r²SCAN predicts that Ca3Al6(BO3)8 in R3 has an energy of formation of -2.93 eV/atom.